CO/SrO-terminated tetragonal SrTiO$_3$(001) (clean), coverage 0.83 × 10¹⁴ cm⁻², molecular state
functional: r2SCAN+rVV10
remark: the real surface's reconstruction is left out; a bond of the surface opens
Bader charge on the adsorbate (net, positive for electron loss): -0.22 e
E$_{vac}$(after adsorption) − E$_{vac}$(before adsorption): 0.82 eV

reaction Ru(acac)2(CO)2* + H* → Ru(acac)(CO)2* + Hacac* on Ru(0001) precovered with 7.5 H per nm², 1.59 nm² cell, Hacac: acetylacetone (enol), acac: acetylacetonate
functional: harmonic transition-state theory on optB88-vdW//rev-vdW-DF2
remark: the same calculation in rev-vdW-DF2 missed its lab check on clean surfaces' barriers; only an estimate, as no saddle converged; may be too fast, as any rise to the separated fragments isn't counted
log10 of the site-normalized forward rate constant in s⁻¹ at unit coverages, 200 °C: -0.3
log10 of the site-normalized forward rate constant in s⁻¹ at unit coverages, 300 °C: 2.5
log10 of the site-normalized forward rate constant in s⁻¹ at unit coverages, 400 °C: 4.5

zinc-blende InP in F$\bar{4}$3m, Pt$_{\mathrm{In}}$ center, charge +1, spin 1, about Cs symmetry, nucleus: Pt with 4 P at 2.32 to 2.36 Å, part of the defect and with the most spin
functional: hybrid DFT (HSE06)
remark: transition-metal guests' couplings missed their lab check; the ground state is unsure; much of the isotropic part may be the PAW potential's error; the orbital term is left out, and may be large
smallest-magnitude principal value of the ¹⁹⁵Pt hyperfine tensor: -418 MHz
¹⁹⁵Pt hyperfine A-tensor eigenvalue of intermediate magnitude: -501 MHz
¹⁹⁵Pt hyperfine A-tensor eigenvalue of greatest magnitude: -743 MHz
core-polarization contribution to the isotropic ¹⁹⁵Pt hyperfine coupling: -422 MHz

(P, Li) co-doped anatase TiO$_2$ (3 P_Ti + 1 Li_Ti in 16 f.u.), lowest-energy config. found, stress σ = 0, s.g. P1, ideal anatase axes a ≤ b
functional: PBEsol on r2SCAN+rVV10 geometries
remark: not checked against measurements
average Born effective charge of Ti along the a axis: 5.86 e
⟨Z*$_{bb}$⟩ of Ti: 5.54 e
Born effective charge along c averaged over all Ti ions: 5.10 e
average Born effective charge of P along the a axis: 4.35 e
⟨Z*$_{bb}$⟩ of P: 4.70 e
Born effective charge along c averaged over all P ions: 4.09 e

a-Ga-Zn-O (cation ratio Ga:Zn = 1:5), O atom (bonded to 4 Zn; 2.97 Å from the defect) at interstitial H (charge -1; as a hydroxyl; nearest metals Zn at 2.4 Å, Ga at 2.4 Å, Zn at 2.5 Å, Zn at 2.7 Å and Zn at 2.7 Å)
functional: HSE06 on r2SCAN geometries
remark: such values missed their lab check; a learned potential made the glass; metals trap two of the electrons, and in HSE06 such forms are almost never as stable as charge +1; includes a lasting rearrangement of the glass
NQCC C_Q for ¹⁷O: 3.21 MHz

a-Ga-Zn-O (cation ratio Ga:Zn = 1:1), Zn atom (bonded to 4 O; 3.70 Å from the defect) at an O vacancy holding one H (charge -1; as H on metal; the missing O was bonded to 1 Ga and 2 Zn; nearest metals Ga at 1.7 Å, Zn at 2.0 Å, Zn at 2.3 Å, Zn at 2.8 Å and Ga at 3.6 Å)
functional: LAK on r2SCAN geometries
remark: such values missed their lab check; a learned potential made the glass; it may ionize in a larger cell; metals trap two of the electrons
QCC C_Q for Zn-67: -12.4 MHz

beta-Si3N4 in P63/m, Mg on Si's site next to interstitial O, charge -1, spin 1/2, about Cs symmetry, nucleus: N with 1 O at 1.34 Å, 2 Si at 1.79 Å and 1 Mg at 2.22 Å, 1.34 Å from the atom with the most spin
functional: hybrid DFT (HSE06)
l = 1 component of the spin population in the atom's PAW sphere: 0.170 electrons

MoP in P-6m2, In migration by the vacancy mechanism, on Mo's site, paired with a vacancy of Mo
functional: optB86b-vdW on r2SCAN geometries
remark: the same calculation in r2SCAN missed its lab check; a structure wasn't relaxed in its final electronic state; a saddle isn't fully relaxed
diffusion activation energy at constant vacancy concentration: 3.57 eV

wurtzite AlN with 8.33% Zn and 8.33% Zr on the cation sublattice, (0001) thin film, in-plane biaxial strain -1%, one Al$_{40}$Zn$_4$Zr$_4$N$_{48}$ quasirandom supercell, homogeneous ferroelectric switching along the path through the planar h-BN-like configuration
functional: r2SCAN+rVV10
remark: this method missed its lab check; real films switch at far lower fields
forward intrinsic coercive field (maximum-slope estimate from the switching path): 35.2 MV/cm
theoretical intrinsic coercivity from the steepest slope of the polarization-reversal path, backward: 35.5 MV/cm

P on Cl's site in free-standing monolayer BiOCl
functional: rev-vdW-DF2
remark: depends on the cell's size; the same atoms are lower as another defect; one charge is never the lowest in HSE06 (negative U); such values missed their lab check
transition level ε(+/0) measured from the VBM: 1.45 eV
transition level ε(+/0) measured down from the CBM: 1.31 eV
(+1/0) charge transition level relative to the vacuum level: -6.21 eV

ZrSi$_2$ in Cmcm, self-supporting film (orientation (001), thickness 1.83 nm), 10-layer slab at 300 K, current in the [1$\bar{1}$0] direction
functional: PBEsol on rescaled r2SCAN geometries
remark: not checked against measurements
Sharvin conductance per unit width: 4.31 G₀/nm
ballistic conductance normalised to cross-sectional area: 0.184 ×10¹⁵ S/m²
conductance per unit cross section relative to bulk in the ballistic limit: 0.760
electrical conductivity normalized to the bulk value for the same constant relaxation time: 0.425

bare W(110) slab, one impact of a neutral 50 eV Ar atom, incidence angle 55° from the surface normal, impact parameters 1.28 and 1.59 Å to two top-layer W atoms, slab at 0 K, depth measured from the topmost host atom, positive inward
functional: r2SCAN molecular dynamics
remark: one trajectory, not a mean
projectile depth after 26 fs: -2.01 angstrom
projectile depth after 30.4 fs: -1.68 angstrom
projectile depth after 33.3 fs: -1.53 angstrom
projectile depth after 44.7 fs: -1.59 angstrom
projectile depth after 62.7 fs: -2.29 angstrom
projectile depth after 84.8 fs: -3.42 angstrom

gas-phase silylation Ir(EtCp)(CO)2 + SiH4 → Ir(SiH3)(CO)2 + EtCpH, EtCpH: 1-ethylcyclopentadiene
functional: transition-state theory with Eckart tunneling on r2SCAN-D4//ωB97X-D3(BJ)
remark: not checked against measurements
log₁₀[k$_∞$(100 °C)/(cm³ molec⁻¹ s⁻¹)]: -29.5
log₁₀[k$_∞$(200 °C)/(cm³ molec⁻¹ s⁻¹)]: -26.2
log₁₀[k$_∞$(300 °C)/(cm³ molec⁻¹ s⁻¹)]: -24.0
log₁₀[k$_∞$(400 °C)/(cm³ molec⁻¹ s⁻¹)]: -22.4

polar orthorhombic (Pca21) ZrO2 with uncompensated vacancies on 1.56% of the O sites, clamped to the polar phase's (111) plane at -2% biaxial strain, in its own lowest orientation, Zr32O63 cell
functional: HSE06 on r2SCAN+rVV10 geometries
remark: not checked against measurements
calculated electronic band gap (counting any defect levels): 2.41 eV

amorphous oxide with a metal composition of In:Ga:Zn = 2:3:1, In atom (bonded to 6 O; 3.99 Å from the defect) at an O vacancy (charge 0; the missing O was bonded to 1 In, 2 Ga and 1 Zn; nearest metals In at 1.6 Å, Ga at 1.7 Å, Ga at 2.3 Å, Zn at 2.8 Å and Ga at 3.4 Å)
functional: DFT (r2SCAN)
remark: not checked against measurements; a learned potential made the glass; with the core hole its sign may differ
In 1s XPS binding energy shift (initial-state approximation) referenced to the mean of all In sites in the defect-free film: -0.61 eV
change in the atom's initial-state In 1s binding energy on introducing the defect: -0.08 eV

Ti$_2$AlC in P6$_3$/mmc, Cd$_{\mathrm{Al}}$ center
functional: DFT (r2SCAN)
net Bader charge of cadmium: -1.07 e
Cd magnetic moment: 0 μB
trace of the relaxation volume tensor: 4.5 Å3
minimum Cd-Ti distance: 2.91 angstrom
minimum Cd-Al distance: 3.07 angstrom

hexagonal La$_2$O$_3$, H$_{\mathrm{i}}$–Si$_{\mathrm{La}}$ pair, charge +2, C1 but nearly Cs symmetry, atom: the defect's H, with 1 O and 3 La as neighbours
functional: DFT (r2SCAN)
remark: may depend on the cell's size and k-points
H···O distance to the nearest acceptor that the O–H bond points toward: 2.1 angstrom
R(O···O) to the nearest acceptor faced by the O–H group: 2.92 angstrom
angle at H between the donor O and the nearest acceptor (O) that the O-H group faces: 142 °

Al$_3$Ir in P6$_3$/mmc, isolated [0001] wire in vacuum, 0.82 nm in diameter,, longitudinal transport at 300 K, one 27-atom Al$_{20}$Ir$_7$ unit per period
functional: DFT (r2SCAN)
remark: not checked against measurements; partly reconstructed from the ideal cut
ballistic conductance: 2.14 G₀
ballistic conductance normalised to cross-sectional area: 0.311 ×10¹⁵ S/m²
conductance per unit cross section relative to bulk in the ballistic limit: 0.935
electrical conductivity normalized to the bulk value for the same constant relaxation time: 0.761

Ge–Si bond cleavage in Ge(OH)F$_2$-SiH$_3$ (a cluster model of SiGe) by HF$_2$⁻ in aqueous solution, microsolvated by 3 extra waters, 1 mol/L etchant, associative route
functional: PBE0-D3(BJ)/SMD//B3LYP-D4
remark: this method missed its lab check; the change with temperature is unreliable; ωB97M-V's barriers for Ge and SiGe are far above those from measured etch rates
log10 of the Eyring rate constant per bond (s⁻¹) at 80 °C and 1 M etchant: -10.4

gas-phase ligand exchange ScCp2Cl + AlCl3 → ScCpCl2 + AlCpCl2
functional: r2SCAN-D4//ωB97X-D3(BJ)
remark: not checked against measurements
ΔH$_{rxn}$ at 298 K: 49.1 kJ/mol

amorphous HfO$_2$ on an amorphous InGaZn$_4$O$_7$ substrate, Zn atom (bonded to 4 O at 1.88 to 2.02 Å; 5.0 Å from the defect's centre; 6.9 Å into the amorphous InGaZn4O7 from the other interface) at N on O's site with added H (charge +6; 4.0 Å into the amorphous InGaZn4O7 from the interface) in a stack
functional: r2SCAN ΔSCF on HSE06 geometries
remark: atoms' shifts narrowly missed their lab check; one small model of the interface; includes a wider rearrangement of the stack; an unsure alignment; atoms move off their sites
defect-induced shift in the Zn 2p binding energy of the same atom: 0.10 eV

a-In-Zn-O (cation ratio In:Zn = 1:2), O atom (bonded to 4 Zn; 3.28 Å from the defect) at an O vacancy (charge +2; the missing O was bonded to 2 In and 2 Zn; nearest metals Zn at 2.3 Å, Zn at 2.3 Å, In at 2.7 Å, In at 3.0 Å and Zn at 3.0 Å)
functional: LAK on r2SCAN geometries
remark: such values missed their lab check; a learned potential made the glass
NQCC C_Q for ¹⁷O: -3.09 MHz

F on O's site in amorphous InGaZnO4
functional: DD-PBE0
remark: a learned potential made the glass; not checked against measurements; some of the neutral vacancies are shallow in r2SCAN, and may ionise in a larger cell
standard deviation over sites of the Fermi level, counted upwards from the conduction band minimum, at which the ion takes two electrons and parts into a neutral O vacancy and a distant ion (charge +1): 0.23 eV

Ir(111), with a quarter layer of O in fcc hollows (2×2), C atom (bonded to O and Co; one of 2 alike) of intact adsorbed Co(CO)3(NO), coverage 0.98 per nm²
functional: PBEsol ΔSCF on r2SCAN+rVV10 geometries
remark: not checked against measurements; partly dissociated, with a bond stretched by over 18%; at best metastable, as a reacted form is lower
C 1s BE shift (adsorbate-free surface WF added, ref. C bound to O and Co in Co(CO)$_3$(NO) gas): -2.04 eV

H-terminated Ge(110) (one H per surface Ge atom), etch step (*Ge)GeH3 → *GeH + GeH2(g) (GeH2 leaving; once the site has reacted with 2 H2), A$_{cell}$ = 1.36 nm²
functional: rev-vdW-DF2//r2SCAN+rVV10
remark: r2SCAN+rVV10 missed its lab check on desorption; may include the relief of strain in an etched pit
reaction energy to separated products: 1.40 eV

clean Si(001)-(2×1), reaction GeH3CH3(g) → GeH2CH3* + H* (dissociative adsorption) at facing atoms of two dimer rows (bare Si and bare Si), in-plane supercell area 2.36 nm²
functional: r2SCAN+rVV10
remark: not checked against measurements; a state with two lone dangling bonds may have a lower, spin-polarized form
reaction energy with the separated reactants as the zero of energy, to the product: -2.29 eV

polar orthorhombic ZrO$_2$ (space group Pca2_1) with 6.25% of the cations replaced by La and 6.25% by Nb, lattice-matched to the polar phase's (001) plane under 0% biaxial strain, own minimum-energy orientation, cation disorder from a single Zr$_{28}$La$_2$Nb$_2$O$_{64}$ SQS
functional: HSE06 on r2SCAN+rVV10 geometries
remark: not checked against measurements
total energy difference with respect to the Pca2_1 ferroelectric film: 0.0 meV per formula unit

amorphous In-Ga-Zn oxide (In:Ga:Zn = 2:1:3), O atom (bonded to 1 In and 2 Zn; 3.66 Å from the defect) at interstitial H (charge +1; as a hydroxyl; nearest metals Zn at 2.6 Å, Ga at 2.8 Å, In at 2.8 Å, In at 2.8 Å and Ga at 2.9 Å)
functional: HSE06 on r2SCAN geometries
remark: such values missed their lab check; a learned potential made the glass; includes a lasting rearrangement of the glass
NQCC C_Q for ¹⁷O: 5.40 MHz

SnS-type SnSe monolayer, at -1% biaxial strain, in a form that is relaxed from a start with the two planes slid opposite ways, and the metals close together between the chalcogens, on the polar form's lattice
functional: r2SCAN+rVV10
remark: not checked against measurements
energy difference ΔE relative to the polar phase: 229.37 meV per 4-atom cell

alpha-cristobalite SiO$_2$ (101) surface carrying 4.9 × 10¹⁴ single silanols/cm², band of the Si-O stretch of O bonded to La and Si (one mode per cell) at the reacting site after the step La-O-H* + HfCl4 → La-O-HfCl3* + HCl (earlier: LaCp3 binds at O-H and loses Cp as CpH, then H2O replaces the grafted group's Cp with OH, releasing CpH (twice)), 1.6 nm² per periodic cell
functional: r2SCAN+rVV10
remark: the product may have lower forms
mean bond distance of the stretching bonds: 1.587 angstrom
Cartesian interatomic force constant along the bond: 31.7 eV/Å²
band composition (share of the assigned motion): 62 %

polar orthorhombic HfO$_2$ in Pca2$_1$, H$_{\mathrm{i}}$–V$_{\mathrm{O}}$ pair, charge -3, at a 3-fold site of O, C1 symmetry, local vibrational mode: the 3rd highest of 3
functional: DFT (r2SCAN)
remark: the structure may be metastable in r2SCAN
kinetic energy distribution (KED) fraction for the H atom in the defect: 0.85
modal KE fraction (O neighbour, 2.23 Å from defect H): 0.04
modal KE fraction (O neighbour, 2.12 Å from defect H): 0.03

one Hf_N substitutional defect at 4.8 Å depth under the ε-TaN(10$\bar{1}$1) surface with N termination, structural relaxation displaces hafnium from the site
functional: BEEF-vdW on rescaled rev-vdW-DF2 geometries
remark: the same calculation in rev-vdW-DF2 missed its lab check on pure metals; metastable, as a structure with a displaced host atom lies over 1 eV lower
E$_f$(Hf_N) with μ_Hf from bulk Hf and μ_N = E(NH$_3$, g) − 3/2 E(H$_2$): 10.58 eV